## gaseous TaMeCl⁻, triplet, anion of: chloro(methyl)tantalum
ωB97X-D3(BJ) results
remark: a ground state's spin is unsure
net Hirshfeld charge on the Ta atom: -0.23 e
Hirshfeld charge of the methyl ligand: -0.39 e
net Hirshfeld charge on the Cl atom: -0.38 e
Hirshfeld atomic spin population of tantalum: 1.95
methyl Hirshfeld spin population: 0.03
Hirshfeld atomic spin population of chlorine: 0.02

## gaseous Ta(NEt2)⁺, quartet, rearranged, cation of: (diethylamido)tantalum
ωB97X-D3(BJ) results
remark: a ground state's spin is unsure
net Hirshfeld charge on the Ta atom: 0.72 e
Hirshfeld atomic spin population of tantalum: 2.89